Computed values

* cobalt indium oxide (Co3In2O8) (C2/m, no. 12): r²SCAN+rVV10 calculated band gap 0.0 eV
* InSbO3 (R-3, no. 148), 2D sheet, 1 layer: PBEsol+D3 hole mass (harmonic mean over directions) 1.944 m_e
* copper iridium sulfide (CuIrS2) (P2_1/m, no. 11), (010) slab, 12.5 Å film: DFT-r2SCAN (remark: doubtful: it includes the strain energy of another functional's geometry) surface energy 1.0 J/m2
* Y6Zn5Sn intermetallic (Immm, no. 71): DFT (LDA) (remark: doubtful: it includes the strain energy of another functional's geometry) formation energy -0.4 eV/atom
* ordered ReO3-type FeZrF6: DFT-r2SCAN lattice constant a 8.109 Å [experimental value: a = 8.086 Å (ordered ReO3 type, cubic, 298 K)]
* AgZn2Ga intermetallic (R3m, no. 160), (11-20) slab, 4.4 Å film: DFT-r2SCAN work function 4.3 eV
* ordered Mg0.4Cd0.2Zn0.4Se (P1, no. 1), neutral Zn_Se center (next to 1 Cd and 3 Mg), 30-atom cell: DFT-r2SCAN (remark: doubtful) net spin moment of the cell 2 μB
* Y3Pt (Pnma), (001) surface, 6.4 Å film: DFT-PBEsol surface energy 1.2 J/m2